MACE-MPA-0 (machine-learned potential) gives CoIrAl2O8 [Immm] an atomic volume of 9.8 Å³/atom.
r²SCAN predicts that a (110) slab of Mg4La2PtAg [Amm2] (9.7-Å-thick slab) has an electron work function of 3.46 eV.
HSEsol predicts that a (110) slab of Ni3Te2Se4 [C2/m] (7.2-Å-thick slab) (remark: doubtful: it includes the strain energy of another functional's geometry) has a surface energy σ of 0.79 J m⁻².
rMS-RPBEl predicts that a (110) slab of V2AuS4 [Imm2] (9.2-Å-thick slab) has a D(E) averaged from about 0.2 eV below to about 0.2 eV above EF of 0.352 states/eV per atom.